Calculated properties

gas-phase reaction BMe2(NEt2) → BMe(NEt2) + Me by PBE0-D3(BJ) -> B-C bond length to the leaving ligand in the reactant 1.583 angstrom, total Wiberg-Mayer bond index to the leaving ligand 1.00, relaxed force constant of the breaking bond 347 N/m, Σq_Bader over the atoms of the leaving ligand, reactant state -0.67 e, unrelaxed electronic dissociation energy 481 kJ mol⁻¹
gas-phase reaction BMe2(iPr) → BMe2 + iPr by PBE0-D3(BJ) -> B-C bond length to the leaving ligand in the reactant 1.578 angstrom, total Wiberg-Mayer bond index to the leaving ligand 0.97, relaxed force constant of the breaking bond 347 N/m, Σq_Bader over the atoms of the leaving ligand, reactant state -0.66 e, unrelaxed electronic dissociation energy 448 kJ mol⁻¹
gas-phase reaction B(nPr)Cl2 → BCl2 + nPr by PBE0-D3(BJ) -> B-C bond length to the leaving ligand in the reactant 1.555 angstrom, total Wiberg-Mayer bond index to the leaving ligand 1.02, relaxed force constant of the breaking bond 385 N/m, Σq_Bader over the atoms of the leaving ligand, reactant state -0.60 e, unrelaxed electronic dissociation energy 478 kJ mol⁻¹
the gas-phase reaction BMe2(OH) → BMe(OH) + Me by PBE0-D3(BJ) -> B-C bond length to the leaving ligand in the reactant 1.575 angstrom, total Wiberg-Mayer bond index to the leaving ligand 1.00, relaxed force constant of the breaking bond 361 N/m, Σq_Bader over the atoms of the leaving ligand, reactant state -0.67 e, unrelaxed electronic dissociation energy 483 kJ mol⁻¹
gas-phase reaction BH2(iBu) → BH2 + iBu by PBE0-D3(BJ) -> B-C bond length to the leaving ligand in the reactant 1.548 angstrom, total Wiberg-Mayer bond index to the leaving ligand 1.08, relaxed force constant of the breaking bond 384 N/m, Σq_Bader over the atoms of the leaving ligand, reactant state -0.65 e, unrelaxed electronic dissociation energy 487 kJ mol⁻¹
gas-phase reaction BMe(NH2)2 → B(NH2)2 + Me by PBE0-D3(BJ) -> B-C bond length to the leaving ligand in the reactant 1.581 angstrom, total Wiberg-Mayer bond index to the leaving ligand 0.98, relaxed force constant of the breaking bond 367 N/m, Σq_Bader over the atoms of the leaving ligand, reactant state -0.66 e, unrelaxed electronic dissociation energy 490 kJ mol⁻¹
the gas-phase reaction BMe2(CF3) → BMe2 + CF3 by PBE0-D3(BJ) -> B-C bond length to the leaving ligand in the reactant 1.616 angstrom, total Wiberg-Mayer bond index to the leaving ligand 0.90, relaxed force constant of the breaking bond 326 N/m, Σq_Bader over the atoms of the leaving ligand, reactant state -0.75 e, unrelaxed electronic dissociation energy 456 kJ mol⁻¹